Computed values

F-43m ZnSe(110) on P-42m AgIn5Se8(001) / r²SCAN+rVV10 with HSE06 band edges / ΔE_v (film relative to the substrate) -0.48 eV / ΔE_c (film relative to the substrate) 0.68 eV
P63/mmc TlInS2(0001) on P63/mmc MoSe2(0001) / r²SCAN+rVV10 with HSE06 band edges / ΔE_v (film relative to the substrate) 0.97 eV / ΔE_c (film relative to the substrate) 0.36 eV
cubic FeS2 (100)/tetragonal Si3Ge (110) [diamond structure (100)] / r²SCAN+rVV10 with HSE06 band edges / ΔE_v (film relative to the substrate) -1.18 eV / ΔE_c (film relative to the substrate) 0.23 eV
tetragonal ZnSnP2 (110)/tetragonal CuAlSe2 (110) / r²SCAN+rVV10 (remark: not checked against measurements) / ΔE_v (film relative to the substrate) -0.05 eV / ΔE_c (film relative to the substrate) -0.28 eV
chalcopyrite AgInTe2 (110)/tetragonal CdZnTe2 (112) [zincblende (110)], coincidence cell 2 / r²SCAN+rVV10 with HSE06 band edges (remark: not checked against measurements) / ΔE_v (film relative to the substrate) 0.19 eV / ΔE_c (film relative to the substrate) -0.54 eV
cubic HfPdSn (110)/cubic GaN (110) / r²SCAN+rVV10 with HSE06 band edges / ΔE_v (film relative to the substrate) 1.78 eV / ΔE_c (film relative to the substrate) -0.64 eV
orthorhombic BaNb2O6 (010)/β-K2SO4 (010) / r²SCAN+rVV10 with HSE06 band edges / ΔE_v (film relative to the substrate) 0.15 eV / ΔE_c (film relative to the substrate) -3.09 eV
cubic NaBr (100)/cubic Mg2Sn (111) / r²SCAN+rVV10 with HSE06 band edges / ΔE_v (film relative to the substrate) -4.54 eV / ΔE_c (film relative to the substrate) 0.76 eV